formula, symmetry, system, theory, remark, result
ordered Ga0.25Al0.75As, No. 215, -1.5% (001) biaxial strain, PBEsol, -, lowest optical phonon at the zone centre (negative if imaginary) 76.13 cm⁻¹; mean lattice thermal conductivity at 300 K 41.12 W/(m K); lattice thermal conductivity across the c axis at 300 K 40.28 W/(m K); lattice thermal conductivity along the c axis at 300 K 42.79 W/(m K); mean lattice thermal conductivity at 300 K with a single isotope of each element 41.52 W/(m K)
rock-salt VC, Fm-3m, +1.12% shear strain between [110] and [001], GFN1-xTB (tight binding), without LO-TO splitting, top optical phonon 431 cm-1
Zr2ZnGa, P4/mmm, on the lattice of Zr2ZnAl, optB88-vdW, -, density of states within about 0.2 eV of the Fermi level 0.762 states/eV per atom; mean Fermi velocity 3.548 10⁵ m/s
In2 N4 Sc1 Y1, No. 99, -, PBEsol, -, energy of formation -0.89 eV/atom
S2 Se2 Sn3 Te2, No. 156, -, r2SCAN+D3(BJ), -, volume 27.1 Å³/atom
ordered Cs0.5Rb1.5AuBi, No. 6, -, PBEsol, -, bulk modulus 14 GPa
Cd1 Ga2 Hf1, No. 12, -, N12, -, calculated band gap 0.00 eV
CuAuC8N6, Cm, -, HSE06+D3, -, density 2.978 g/cm³; mean distance to the nearest neighbour 1.285 Å; lattice constant a 12.11 Å; lattice constant b 7.567 Å; lattice constant c 6.062 Å; β of the conventional cell 117.8 °
Cs2 O4 Rb2 Th1, No. 12, -, PBEsol, without LO-TO splitting, top optical phonon 495 cm-1
Au1 Y3 Zn2, No. 164, -, PBEsol, -, phonon-limited resistivity at 300 K 58.3 μΩ cm
Mg1 O1 Sc1 Y2, No. 123, -, SevenNet-0 (machine-learned potential), -, elastic constant C44 36.54 GPa; Poisson's ratio (Hill average) 0.292; longitudinal speed of sound in a polycrystal 5.608 km/s; transverse speed of sound in a polycrystal 3.040 km/s; elastic Debye temperature 366.2 K
ordered ZrTiGe0.5Si0.5, No. 99, -, SOGGA, -, lowest optical phonon at the zone centre (negative if imaginary) 133.3 cm⁻¹
Ga3Al2AsSb4, R3m, -0.8% uniaxial strain along [0001], MS1, -, density of states within about 0.2 eV of the Fermi level 0.035 states/eV per atom
Ga1 H1 Li1 Sb1, No. 156, -, HSE06, -, calculated band gap 1.25 eV
As1 Lu1 O8 P1 Y1, No. 119, -, DD-RSH-CAM, -, calculated smallest direct gap 8.667 eV
ordered In0.2Al0.8Sb0.8P0.2, No. 8, -, PBEsol+D3(BJ), -, volume 27.6 Å³/atom